Calculated properties

formula, symmetry, system, method, remark, result, measured
Pt3MgO6, "Cmmm, #65", -, DFT-HSE06, without LO-TO splitting, highest phonon wavenumber at q = 0 (without LO–TO splitting) 776 1/cm, -
AgMn3, "Pm-3m, #221", -, DFT-r2SCAN, -, G-modulus 42 GPa; tensile modulus 108 GPa, -
Ga2CuAsS2, "I-4m2, #119", -, r2SCAN+rVV10, -, magnetic moment 0.00 Bohr magnetons per atom, -
MgSeO4, "Cmcm, #63", -, r2SCAN+rVV10, -, E_form -1.62 eV per atom, MgSeO4 (phase not stated): formation enthalpy = -968.51 kJ/mol (298 K)
double perovskite CaSr2TeO6, -, -, DFT-r2SCAN, -, maximum over directions of the r2SCAN lattice thermal conductivity (LTC) at 300 K 2.93 W/m-K, -
Y3Mg2Os, Cmmm, (110) surface, DFT-r2SCAN, -, electron work function 3.09 eV, -
CuLuO3, "Pnma, #62", -, r2SCAN+U+rVV10, -, average volume per atom 10.7 A^3/atom, -
(131) AlZn2Sc3 surface, "Cmmm, #65", -, DFT-PBEsol, -, γ_surf 1.49 J/m2, -